Computed values

According to r²SCAN+rVV10, rhombohedral PbTlSeCl [R3m] has an in-plane (ab) hole effective mass of 0.47 m0 and an effective hole mass along the crystallographic c axis of 0.30 m0.